Computed values

formula & symmetry & case & theory & remark & result \\
\hline
scandium monosilicide (ScSi) & Cmcm & Si vacancy & r2SCAN + dilute-defect thermodynamics & not checked against measurements; it's magnetic in only some functionals & effective defect formation energy in the stoichiometric compound at low temperature 2.12 eV \\
H-covered AlN(0001)-2×2 with N adatoms & - & reaction NH2(g) + H* → NH3(g) (abstraction by a radical) at a surface N adatom, 1.00 nm² cell & r2SCAN+rVV10 & - & ZPE(separated products) − ZPE(separated reactants) 0.10 eV \\
amorphous In-Zn oxide (In:Zn = 1:1) & - & O atom (bonded to 3 In and 1 Zn at 2.11 to 2.27 Å), defect-free, quenched sample 3 & LAK on r2SCAN geometries & such values missed their lab check; a learned potential made the glass & ¹⁷O quadrupole coupling C_Q (eQV_zz/h) -2.68 MHz \\
polar Pca2₁ phase of Hf0.5Zr0.5O2 with 6.25 cat.% Mg and compensating vacancies on 3.12% of O sites & - & single-domain (001) epitaxial film at 0% in-plane biaxial strain, single Hf15Zr15Mg2O62 SQS, 1 ∥ long axis, 3 ∥ polarization defined relative to the fluorite phase & DFT-r2SCAN & not checked against measurements & piezoelectric modulus e33 -0.67 C/m²; piezoelectric modulus e31 -0.88 C/m²; piezoelectric modulus e32 -1.13 C/m²; piezoelectric modulus e15 -0.02 C/m²; piezoelectric modulus e24 0.71 C/m² \\
amorphous In-Ga-Zn oxide (In:Ga:Zn = 4:1:1) & - & O atom (bonded to 2 In, 1 Ga and 1 Zn at 2.00 to 2.13 Å), defect-free, quenched sample 4 & LAK on r2SCAN geometries & such values missed their lab check; a learned potential made the glass & ¹⁷O quadrupole coupling C_Q (eQV_zz/h) -1.61 MHz \\
single gas-phase pair of neutral Y atoms & - & most stable electronic state found & scalar-relativistic r2SCAN & - & HOMO energy at 0.7 Å -4.36 eV; HOMO energy at 0.8 Å -3.89 eV; HOMO energy at 0.9 Å -4.16 eV; HOMO energy at 1 Å -4.62 eV; HOMO energy at 1.1 Å -4.40 eV; HOMO energy at 1.2 Å -4.28 eV \\
hydroxylated MgO(111), with 13.1 bridging OH per nm² & - & Cl atom (bonded to Si; accepting 2 H bonds from O; one of 2 alike) of intact adsorbed SiCl4, coverage 1.09 per nm² & HSE06 ΔSCF on r2SCAN+rVV10 geometries & not checked against measurements; a bond of the surface opens & Cl 2p3/2 core-level shift (CLS) from the line of Cl bound to Si in gas-phase SiCl4 -5.35 eV \\
gaseous VMe3 & - & name: trimethylvanadium & ωB97M-V without VV10//ωB97X-D3(BJ) & not checked against measurements & mean static electronic polarisability 12.1 Å^3 \\